Calculated properties

## gas-phase reaction Sc(OSiMe3)3 → Sc(OSiMe3)2 + OSiMe3
PBE0-D3(BJ) results
R(Sc-O_LG) in the reactant, LG = leaving group: 1.889 angstrom
overall Wiberg-Mayer bond order between the leaving ligand and the rest of the complex: 0.85
relaxed stretching force constant of the bond being broken: 320 N/m
Bader charge of the leaving ligand in the reactant: -0.71 e
vertical electronic dissociation energy (unrelaxed fragments): 549 kJ mol⁻¹

## the gas-phase reaction Sc(hfac)3 → Sc(hfac)2 + hfac, hfac: hexafluoroacetylacetonato
PBE0-D3(BJ) results
R(Sc-O_LG) in the reactant, LG = leaving group: 2.088 angstrom
overall Wiberg-Mayer bond order between the leaving ligand and the rest of the complex: 0.83
Bader charge of the leaving ligand in the reactant: -0.74 e
vertical electronic dissociation energy (unrelaxed fragments): 573 kJ mol⁻¹